Calculated properties

At the HSE06 hybrid DFT level, MoSiGe (P3212) (+0.75% biaxial strain in the (0001) plane) (remark: without LO-TO splitting) shows a maximum zone-center phonon frequency (no LO-TO splitting) of 370 cm-1.